Computed values

Formula; System; Functional; Remark; Result
Ag on Ru's site in amorphous Ru50Ta50; mean over sites; PBEsol on r2SCAN geometries; "not checked against measurements; a learned potential made the glass; only 1 site gave a value; sites were chosen for an easy hop of the host's atom"; "binding energy of the solute–V_Ru pair at neighbouring sites (positive = bound) 0.19 eV; barrier to jump into a neighbouring Ru vacancy 0.65 eV"
Ti on Ru's site in amorphous Ru70Ta30; mean over sites; DFT-r2SCAN; "not checked against measurements; a learned potential made the glass; only 2 sites gave a value; sites were chosen for an easy hop of the host's atom"; "binding energy of the solute–V_Ru pair at neighbouring sites (positive = bound) 0.25 eV; barrier to jump into a neighbouring Ru vacancy 0.26 eV"
Ag atom occupying an Ru site in amorphous Ru37Ta37N26; arithmetic mean over sites; DFT-r2SCAN; "not checked against measurements; a learned potential made the glass; only 1 site gave a value; sites were chosen for an easy hop of the host's atom"; binding energy of the solute–V_Ru pair at neighbouring sites (positive = bound) -0.06 eV
Au on Ru's site in amorphous Ru37Ta37N26; mean over sites; DFT-r2SCAN; "not checked against measurements; a learned potential made the glass; only 2 sites gave a value; sites were chosen for an easy hop of the host's atom"; binding energy of the solute–V_Ru pair at neighbouring sites (positive = bound) 0.01 eV